We ran GGA-PBEsol on the (100) facet of orthorhombic ordered Mg0.25Zn0.75O (Imm2) (8.6 Å thick film) and found that its surface energy is 1.19 J/m2.
We ran r²SCAN on tetragonal Al3PAs2 (I-4m2) and found that its volume is 22.0 Å³/atom.